Computed values

Calculations on the reaction AlH(CH2CHCH2)* → Al(CH2CHCH2)* + H* on Al/Ni-terminated NiAl(110) with optB88-vdW//rev-vdW-DF2 (remark: the same calculation in rev-vdW-DF2 missed its lab check) yield an activation barrier from the adsorbed reactant of 0.11 eV. With rev-vdW-DF2, we obtain for HCN(ads) → CH(ads) + N(ads) on the Ru(0001) surface (remark: this method missed its lab check) an activation barrier from the adsorbed reactant of 0.64 eV and an energy of the transition state relative to the gas-phase reactant of -1.41 eV. With rev-vdW-DF2, we obtain for H2O* → OH* + H* on the Sc/Si-terminated ScSi(010) surface (lattice constants c < a < b) (remark: this method missed its lab check) an activation barrier from the adsorbed reactant of 0.52 eV and an energy of the transition state relative to the gas-phase reactant of -0.33 eV. With rev-vdW-DF2, we obtain for CH3OH(ads) → CH2OH(ads) + H(ads) on Si-terminated CoSi2(111) (remark: this method missed its lab check) an activation barrier from the adsorbed reactant of 1.34 eV and an energy of the transition state relative to the gas-phase reactant of 0.78 eV. With RPBE//rev-vdW-DF2, we obtain for HCN(ads) → CN(ads) + H(ads) on the Cu(111) surface (remark: the reactant is unbound in this method, so this means little) an activation barrier from the adsorbed reactant of 1.04 eV. Calculations on the reaction cyclo[CH2CH2CH2CH2CH2]* → cyclo[CH2CH2CH2CH2CH]* + H* on Rh(111) with rev-vdW-DF2 (remark: this method missed its lab check) yield an activation barrier from the adsorbed reactant of 0.60 eV and an energy of the transition state relative to the gas-phase reactant of -0.04 eV. With optB88-vdW//rev-vdW-DF2, we obtain for the reaction Ir(MeCp)(chd)* → Ir(chd)* + (MeCp)* on Ir(111) (chd: 1,3-cyclohexadiene) (remark: the same calculation in rev-vdW-DF2 missed its lab check; the path may rise further; only an estimate, as no saddle converged) an activation barrier from the adsorbed reactant of 0.43 eV and an energy of the transition state relative to the gas-phase reactant of -0.83 eV. Calculations on the surface reaction Mo(NH2)Cl(ads) → Mo(NH)Cl(ads) + H(ads) on the Mo/N-terminated (001) plane of β-Mo2N with r2SCAN+rVV10//rev-vdW-DF2 (remark: the same calculation in rev-vdW-DF2 missed its lab check; the program warned about an electronic state) yield an activation barrier from the adsorbed reactant of 1.21 eV. Calculations on the reaction Ti(N(CH3)2)2(NH2)* → Ti(N(CH3)2)2(NH)* + H* on N/Ti-terminated TiN(100) with rev-vdW-DF2 (remark: this method missed its lab check) yield an activation barrier from the adsorbed reactant of 0.90 eV. Calculations on the reaction TiCpCl* → Ti(Cp)* + Cl* on Al-terminated γ-TiAl(110) with RPBE//rev-vdW-DF2 (remark: may include the slab's own magnetism) yield an activation barrier from the adsorbed reactant of 0.43 eV. With optB88-vdW//rev-vdW-DF2, we obtain for the reaction OH* → H* + O* on Si-terminated TaSi2(10-12) (remark: the same calculation in rev-vdW-DF2 missed its lab check) an activation barrier from the adsorbed reactant of 0.80 eV. Calculations on *Al(C2H5)2Cl → *Al(C2H5)2 + *Cl on theta-CuAl2(001) (Al-terminated) with r2SCAN+rVV10//rev-vdW-DF2 (remark: the same calculation in rev-vdW-DF2 missed its lab check) yield an activation barrier from the adsorbed reactant of 0.35 eV and an energy of the transition state relative to the gas-phase reactant of -1.24 eV. Calculations on the reaction CH2CH2I* → CH2ICH* + H* on Mo(110) with optB88-vdW//rev-vdW-DF2 (remark: the same calculation in rev-vdW-DF2 missed its lab check; a reactant or product has no intact minimum) yield an activation barrier from the adsorbed reactant of 0.53 eV. Calculations on the reaction NO* → N* + O* on Mo/Si-terminated tetragonal MoSi2(110) with optB88-vdW//rev-vdW-DF2 (remark: the same calculation in rev-vdW-DF2 missed its lab check) yield an activation barrier from the adsorbed reactant of 0.00 eV. With r2SCAN+rVV10//rev-vdW-DF2, we obtain for the reaction Ti(N(CH3)2)3* → Ti(N(CH3)2)2* + N(CH3)2* on Si-terminated C49-TiSi2(021) (axes a < c < b) (remark: the same calculation in rev-vdW-DF2 missed its lab check) an activation barrier from the adsorbed reactant of 0.20 eV. With optB88-vdW//rev-vdW-DF2, we obtain for loss of one Cl atom from adsorbed SiClI3 to the surface, forming SiI3* and Cl*, on Si-terminated WSi2(112) in the tetragonal phase (remark: the same calculation in rev-vdW-DF2 missed its lab check; an adsorbate has partly split) an activation barrier from the adsorbed reactant of 0.35 eV.